First-principles data

Crystal  Space group  Functional  Energy of formation [eV per atom]  experimental value
GeS  Pnma  r2SCAN+rVV10  -0.27  GeS (orthorhombic, Pnma): formation enthalpy -69 kJ/mol
Be3MgS6Zn2  Pna21, No. 33  r²SCAN  -1.19  -